S diffusion along the coincidence interface of Cu(001) with TiN(001), matched at 13:9 surface cells, rotated by 33.7°, TiN strained by 1.5% and 1.5% / RPBE (remark: the same calculation in r2SCAN missed its lab check; an idealized interface) / energy penalty for substitutional occupancy by S relative to its most stable state there 0.00 eV / E(S_Cu + V_Cu pair) − E(most stable S state there) 0.06 eV / energy difference between the S interstitial or interstitialcy and the most stable state of S there 0.08 eV
S diffusion along the coincidence interface of Cu(111) with Al-terminated wurtzite AlN(0001), matched at 13:9 surface cells, rotated by 13.9°, AlN strained by -2.2% and -2.2% / RPBE (remark: the same calculation in r2SCAN missed its lab check; an idealized interface) / energy penalty for substitutional occupancy by S relative to its most stable state there 0.00 eV / E(S_Cu + V_Cu pair) − E(most stable S state there) 0.64 eV / energy difference between the S interstitial or interstitialcy and the most stable state of S there 1.11 eV
bulk diffusion of S in fcc Au / RPBE (remark: the same calculation in r2SCAN missed its lab check) / energy penalty for substitutional occupancy by S relative to its most stable state there 0.00 eV / E(S_Au + V_Au pair) − E(most stable S state there) 0.04 eV / energy difference between the S interstitial or interstitialcy and the most stable state of S there 0.95 eV
S diffusion along the coincident-site Cu(111)/TaN(0001) heterointerface (N-terminated, WC-type TaN), matched at 4:3 surface cells, rotated by 30°, TaN strained by -0.6% and -0.6% / PBEsol (remark: the same calculation in r2SCAN missed its lab check; an idealized interface) / energy penalty for substitutional occupancy by S relative to its most stable state there 0.00 eV / E(S_Cu + V_Cu pair) − E(most stable S state there) 0.26 eV
S transport along the (11$\bar{2}$1)/[1$\bar{1}$00] symmetric tilt grain boundary in hexagonal close-packed Ru / PBEsol (remark: the same calculation in r2SCAN missed its lab check) / energy penalty for substitutional occupancy by S relative to its most stable state there 0.00 eV / E(S_Ru + V_Ru pair) − E(most stable S state there) 1.48 eV / energy difference between the S interstitial or interstitialcy and the most stable state of S there 2.31 eV
sulfur diffusion along the CSL heterointerface of Cu(111) and Ru(0001), matched at 13:12 surface cells, rotated by 16.1°, Ru strained by -2.7% and -2.7% / PBEsol (remark: the same calculation in r2SCAN missed its lab check; an idealized interface) / energy penalty for substitutional occupancy by S relative to its most stable state there 0.00 eV / E(S_Cu + V_Cu pair) − E(most stable S state there) 0.24 eV / energy difference between the S interstitial or interstitialcy and the most stable state of S there 0.58 eV